{"formula": "AgF6GaSn", "sg": "P3", "xc": "r2SCAN+rVV10", "remark": "doubtful", "electron effective mass [electron masses]": 0.82}
{"formula": "C20H14S2", "sg": "P21/c", "case": "under 2 GPa pressure", "xc": "rVV10", "electron effective mass [electron masses]": 1.49}
{"formula": "MgB2O4", "sg": "I4/m", "xc": "LMBJ", "electron effective mass [electron masses]": 0.61}
{"formula": "HgK4P2", "sg": "R-3m", "case": "ε_biax = +1% in the (11-20) plane, all other strains zero", "xc": "DFT (LDA)", "electron effective mass [electron masses]": 0.29}
{"formula": "barium titanate", "sg": "Amm2", "case": "sheared by +5.4% between the [001] and [010] axes", "xc": "HISS+SOC", "electron effective mass [electron masses]": 0.72, "observed": "unstrained BaTiO3 (P4mm): electron mass = 6.5 m_e"}
{"formula": "AuFSrTe", "sg": "P4/nmm", "xc": "mBEEF", "electron effective mass [electron masses]": 0.24}
{"formula": "Mg3SnSe2Te2", "sg": "R3m", "xc": "DFT-r2SCAN", "electron effective mass [electron masses]": 0.25}
{"formula": "SSb4Se3Te2", "sg": "R3m", "case": "-3% equibiaxial strain in (0001)", "xc": "TASK", "remark": "doubtful", "electron effective mass [electron masses]": 0.32}
{"formula": "Ba3Gd2Se6", "sg": "I4/mmm", "case": "in the Ba3Lu2Se6 lattice", "xc": "DFT-PBEsol", "electron effective mass [electron masses]": 0.83}
{"formula": "CCl2N2Pb2", "sg": "C2/m", "xc": "DFT-PBEsol", "electron effective mass [electron masses]": 0.65}
{"formula": "Mg2CuAlS4", "sg": "I-42m", "xc": "r2SCAN-L", "electron effective mass [electron masses]": 0.26}
{"formula": "C14H14PtO16", "sg": "P-1", "xc": "rVV10", "electron effective mass [electron masses]": 1.83}
{"formula": "Ba4O12TiZr3", "sg": "P4/mmm", "case": "under 2 GPa pressure", "xc": "r2SCAN+rVV10", "electron effective mass [electron masses]": 0.77}
{"formula": "BeNa2P2Sn", "sg": "P3m1", "xc": "DFT (LDA)", "electron effective mass [electron masses]": 0.38}
{"formula": "GaS3Sb", "sg": "R3m", "xc": "r2SCAN+D3(BJ)", "electron effective mass [electron masses]": 0.39}
{"formula": "FK3O4Te", "sg": "P-43m", "xc": "DFT-r2SCAN", "electron effective mass [electron masses]": 0.76}
{"formula": "rutile tin dioxide", "xc": "DFT-PBEsol", "electron effective mass [electron masses]": 0.18, "observed": "electron mass = 0.3 m_e (density-of-states)"}
{"formula": "rock salt barium oxide", "xc": "WC", "electron effective mass [electron masses]": 0.50, "observed": "BaO (phase not stated): electron mass = 0.59 m_e (600 K, Hall mobility)"}
{"formula": "ordered Sr0.5Ca0.5O", "sg": "R-3m", "xc": "TASK", "electron effective mass [electron masses]": 0.56}
{"formula": "CaH6OsSr", "sg": "F-43m", "xc": "SCAN", "electron effective mass [electron masses]": 0.74}
{"formula": "GaAlN2", "sg": "Cm", "case": "-2.4% biaxial strain in the (001) plane, other dimensions held", "xc": "DFT-PBEsol", "electron effective mass [electron masses]": 0.26}
{"formula": "C10H4Br2N4S4", "sg": "P21/c", "case": "at 3 GPa", "xc": "TASK", "electron effective mass [electron masses]": 1.64}
{"formula": "In2HfBr2I4", "sg": "C2/m", "case": "+3% biaxial strain in the (100) plane", "xc": "DFT-HSE06", "electron effective mass [electron masses]": 1.05}
{"formula": "C6F2N4S2", "sg": "P21/c", "case": "under 6 GPa pressure", "xc": "r2SCAN+SOC", "electron effective mass [electron masses]": 1.10}
{"formula": "alpha-B", "sg": "R-3m", "case": "+1.6% uniaxial strain along [11-20]", "xc": "HSE03", "remark": "doubtful", "electron effective mass [electron masses]": 0.64, "observed": "unstrained B (β-rhombohedral, R-3m): electron mass = 4.5 m_e"}
{"formula": "LaRhH6", "sg": "R-3m", "xc": "DFT-r2SCAN", "electron effective mass [electron masses]": 0.59}
{"formula": "Br2I2Li2Zn", "sg": "P1", "case": "+1% uniaxial deformation along [010]", "xc": "DFT-HSE06", "electron effective mass [electron masses]": 0.39}
{"formula": "KS2Sc", "sg": "P63/mmc", "xc": "DFT-PBEsol", "electron effective mass [electron masses]": 0.67}
{"formula": "Al6Si5", "sg": "R-3c", "case": "-1% uniaxial deformation along [0001]", "xc": "DFT-PBEsol", "electron effective mass [electron masses]": 0.25}
{"formula": "lutetium sulfide", "sg": "R-3m", "xc": "r2SCAN+D3(BJ)", "electron effective mass [electron masses]": 0.58}
{"formula": "C5H13Cl3N2Mg", "sg": "P21", "xc": "r2SCAN+D3(BJ)", "electron effective mass [electron masses]": 1.14}
{"formula": "ordered W0.75Mo0.25O3", "sg": "Pmmm", "case": "+0.8% equibiaxial strain in (010)", "xc": "r2SCAN+rVV10", "remark": "doubtful", "electron effective mass [electron masses]": 0.24}